Computed values

Ba$_{3}$Si$_{6}$N$_{2}$O$_{12}$ (P-3, #147), C at the N position, 1 in 4 | PBE0 (remark: doubtful) | computed widest band gap in the vicinity of the Fermi level 3.583 eV [measured: undoped Ba3Si6N2O12 (P-3): optical gap = 5.25 eV (powder, Tauc plot with exponent 1/2, diffuse reflectance)]
HfCuGe2 (P4/nmm), (100) surface, 3.8 Å film | vdW-DF3-opt1 | vacuum work function 4.6 eV
Au$_{2}$CaBa (Fm-3m, #225) | MS0 (remark: doubtful: it includes the strain energy of another functional's geometry) | formation enthalpy -0.7 eV atom⁻¹
Cs$_{4}$Se$_{2}$TeS$_{3}$ (P1, #1) | DFT-LDA (remark: doubtful: it includes the strain energy of another functional's geometry) | ΔE$_{mix}$ vs. Cmc21 Cs$_{2}$SeS$_{2}$ and Cmc21 Cs$_{2}$SeTe$_{2}$ 17.00 meV per atom